transition-state theory on rev-vdW-DF2//r2SCAN+rVV10 predicts that the reaction Ge2H6 → GeH2(GeH3)* + H* on Cl/Si0.5Ge0.5(100)-(2×1) (two Cl per dimer, one on each atom) (in-plane cell area 1.22 nm², pressure of the gas 10 Pa) (remark: this method missed its lab check on sticking probabilities; a lower, reacted state exists; one random arrangement of the alloy; with estimated vibrations) has a common logarithm of the forward reaction rate coefficient (per second, from the adsorbed state) at 250 °C of -2.7.

harmonic transition-state theory on r2SCAN+rVV10//rev-vdW-DF2 gives the surface reaction Ru(CH3)(CO)2_ads → Ru(CO)2_ads + CH3_ads over Ru(0001) (remark: the same calculation in rev-vdW-DF2 missed its lab check on barriers; no saddle, as the path falls straight to the products) a log10 of the forward rate coefficient in s⁻¹ at 200 °C of 6.5, a log10 of the forward rate coefficient in s⁻¹ at 300 °C of 7.7, a log10 of the forward rate coefficient in s⁻¹ at 400 °C of 8.5 and a log10(k_rev/s⁻¹) at 300 °C, per site at unit coverages of 4.1.

PBE0-D3(BJ) predicts that gaseous Zn(NMe2)2 has a Zn-N bond distance, center to ligand of 1.789 Å, an IAO atomic charge at the Zn centre of 1.35 e and a q_Bader(Zn), central atom of 1.06 e.

HSE predicts that a C dangling bond (backed by three Si) near the interface of SiO2 on 4H-SiC(11-20) (0.9 Å into the 4H-SiC from interface 2) (remark: one site in one model; one charge is only metastable; this method failed its lab check) has a position of the +1/0 charge transition level relative to the valence-band maximum of 4H-SiC of -0.11 eV.

binary-encounter-Bethe (BEB) theory on Hartree-Fock orbitals with an ωB97M-V threshold gives gaseous GeCl2(NMe3) (name: dichloro(trimethylamine)germanium) (remark: not checked against measurements) a Maxwellian EII rate coefficient at kT_e = 2 eV of 5.5e-16 m³/s, a Maxwellian EII rate coefficient at kT_e = 3 eV of 4.2e-15 m³/s, a Maxwellian EII rate coefficient at kT_e = 5 eV of 2.7e-14 m³/s and a Maxwellian EII rate coefficient at kT_e = 10 eV of 1.4e-13 m³/s.

r2SCAN (VASP) gives substitutional P on the Si site at the (4,1) stacking fault on the (0001) plane in SiC (space group P6_3mc) (polytype 4H, Zhdanov numbers along the outward normal of the Si face, net charge +1) a net atomic charge of P from Bader analysis, site nearest the fault plane of 2.1 e, a minimum P–C separation for the site nearest the fault plane of 1.819 Å, an off-site shift Δr(P) at the site closest to the fault of 0.00 Å, a Bader charge on P in the bulk-like region far from the fault of 2.1 e, a shortest nearest-neighbour distance d(P–C) at a site remote from the fault of 1.817 Å and an off-center displacement of P far from the fault of 0.00 Å.

transition-state theory on optB88-vdW//r2SCAN+rVV10 gives Mo(CO)6 adsorbed on a full inhibitor layer of benzenethiol (bound by PhSH + OH* → C6H5S* + H2O; 2.7 per nm²), less one molecule per cell, on a-Al2O3 with a surface OH coverage of 7.2 per nm² (1.11 nm² supercell) (remark: not checked against measurements; a better pose may have been missed; one patch of a glass that a learned potential made; the slab has a lower form; with estimated vibrations) an Arrhenius activation energy of molecular desorption at 250 °C of 0.78 eV, a common logarithm of k_des in s⁻¹ for the molecularly adsorbed species leaving intact at 150 °C of 8.3, a common logarithm of k_des in s⁻¹ for the molecularly adsorbed species leaving intact at 250 °C of 10.1 and a common logarithm of k_des in s⁻¹ for the molecularly adsorbed species leaving intact at 350 °C of 11.3.

r2SCAN+rVV10 on rescaled r2SCAN geometries gives interstitial H in Ni3Si (space group Pm-3m) (most stable site, H next to 6 Ni, H taken from H2 gas) (remark: not checked against measurements) a solution energy E_sol excluding zero-point energy of -0.15 eV and a heat of solution with the ZPE correction calculated in r2SCAN of -0.10 eV.

transition-state theory with Eckart tunneling on r2SCAN-D4//ωB97X-D3(BJ) predicts that the gas-phase ligand-exchange reaction SiCl4 + Al(CH3)3 → SiCl3CH3 + Al(CH3)2Cl (remark: not checked against measurements) has a log10 of the bimolecular rate constant in cm³/(molecule·s) at 100 °C (high-pressure limit) of -25.3, a log10 of the bimolecular rate constant in cm³/(molecule·s) at 200 °C (high-pressure limit) of -23.1, a log10 of the bimolecular rate constant in cm³/(molecule·s) at 300 °C (high-pressure limit) of -21.6 and a log10 of the bimolecular rate constant in cm³/(molecule·s) at 400 °C (high-pressure limit) of -20.6.

r2SCAN + T-matrix and Boltzmann transport predicts that an O_{N} center in wurtzite GaN (space group P6_3mc) (+1 charge state, 1 × 10²⁰ defects per cm³, excluding scattering by free carriers, isotropic average) (remark: this method missed its lab check on dopants that give free carriers; the defect's scattering is probably a little low) has a lattice thermal conductivity κ_L at 200 K of 320 W/(m·K), a lattice thermal conductivity κ_L at 400 K of 144 W/(m·K) and a lattice thermal conductivity κ_L at 600 K of 94.0 W/(m·K).

RPBE//rev-vdW-DF2 gives SiI* → I* + Si* on Mo(321) (remark: the saddle is mainly another motion than the bond's breaking) an E_a from the adsorbed reactant of 0.24 eV.

LAK on r2SCAN geometries gives an O atom (bonded to 3 In and 1 Ga; 3.34 Å from the defect) at interstitial H (charge -1; as H on metal; nearest metals Zn at 1.7 Å, In at 1.9 Å, In at 3.0 Å, In at 3.3 Å and Ga at 3.4 Å) in amorphous In-Ga-Zn oxide (In:Ga:Zn = 3:1:1) (remark: such values missed their lab check; a learned potential made the glass; usually not the lowest form at this charge) a ¹⁷O quadrupolar coupling constant C_Q of 2.08 MHz.

rev-vdW-DF2 gives N_Se defect in a free-standing 1T-HfSe2 monolayer (remark: a shallow level, mostly set by the cell's size; depends on the cell's size; such values missed their lab check) an ε(0/1-) − E_v of 0.16 eV, an E_c − ε(0/1-) of 0.41 eV and a CTL (0/-1) w.r.t. vacuum of -5.54 eV.

LAK on r2SCAN geometries predicts that a Zn atom (bonded to 4 O at 1.89 to 2.10 Å) in amorphous InGaZnO4 with a low mass density of 4.75 g cm⁻³ (melt-quench model no. 8, without defects) (remark: such values missed their lab check; a learned potential made the glass) has a ⁶⁷Zn quadrupole coupling C_Q (eQV_zz/h) of -21.2 MHz.

r2SCAN with a full core hole predicts that an O atom (neighbours Ga at 1.80 Å (which has 4 O), In at 2.13 Å (6 O), In at 2.14 Å (6 O)) in amorphous oxide with a metal composition of In:Ga:Zn = 4:1:1 (pristine, quenched model 4, 1 eV broadening, energies calibrated against the measured ZnO peak) (remark: not checked against measurements; a learned potential made the glass) has a peak absorption cross section at the oxygen K edge (1st peak out of 2) of 1.22 Mb and an O K-edge absorption cross section at the 2nd of 2 peaks of 0.95 Mb.

ωB97M-V without VV10//ωB97X-D3(BJ) gives gaseous Fe(CO)3(SMe2) (name: tricarbonyl(dimethyl sulfide)iron) (remark: a ground state's spin is unsure) a permanent electric dipole moment of 5.91 D.